compound	space group	case	functional	remark	result
amorphous Ga-Zn oxide (Ga:Zn = 5:1)	-	Ga atom (bonded to 4 O; to 5 O without the defect; 3.89 Å from the defect) at an O vacancy (charge 0; the missing O was bonded to 2 Ga and 1 Zn; nearest metals Zn at 1.6 Å, Ga at 1.7 Å, Ga at 1.7 Å, Ga at 3.2 Å and Ga at 3.7 Å)	r2SCAN meta-GGA	such values missed their lab check; a learned potential made the glass	⁷¹Ga quadrupole coupling C_Q (eQV_zz/h) -20.8 MHz; EFG asymmetry parameter η 0.56
MgO	Fm-3m	Rh on Mg's site, net spin 1 μB at charge +2 and 0 μB at charge +1	DD-r²SCAN	such values missed their lab check	ΔE_rel at q = +2, initial geometry q = +1 1.10 eV; electron–phonon coupling strength (Huang–Rhys factor) in charge state +2, from the geometry of charge state +1 14; effective phonon frequency ħΩ for charge state +2 in the +2/+1 configuration coordinate diagram 77 meV; ΔE_rel at q = +1, initial geometry q = +2 1.14 eV; electron–phonon coupling strength (Huang–Rhys factor) in charge state +1, from the geometry of charge state +2 14; effective phonon frequency ħΩ for charge state +1 in the +2/+1 configuration coordinate diagram 76 meV
low-density non-crystalline InGaZnO4 (mass density 4.75 g/cm³)	-	O atom (neighbours Ga at 1.87 Å (which has 4 O), In at 2.11 Å (4 O), In at 2.12 Å (5 O); 3.29 Å from the defect) at an O vacancy (charge 0; the missing O was bonded to 3 In and 1 Ga; nearest metals In at 1.6 Å, In at 2.2 Å, In at 2.5 Å, Ga at 2.6 Å and Zn at 3.4 Å), 1 eV broadening, energy scale calibrated to ZnO's measured peak	r²SCAN with half a core hole	such values missed their lab check; a learned potential made the glass	O K-edge absorption onset at a cross section of 0.25 Mb 531.23 eV; O K-edge XAS intensity-weighted average energy (IWAE, 528–548 eV) 538.87 eV; O K-edge XAS peak position (1st of 2 peaks) 534.9 eV; absorption peak position E_peak at the O K edge (peak 2 of 2) 540.3 eV
α-cristobalite SiO2(101) with a single-silanol density of 4.9 nm⁻²	-	band of the torsion of OH bonded to Si (one mode per cell) at the reacting site after the step O-H* + Hf(NEt2)4 → O-Hf(NEt2)3* + HNEt2, 1.6 nm² cell	rev-vdW-DF2	not checked against measurements; the product may have lower forms	IIR per cell (E ⊥ surface) 4.0 km/mol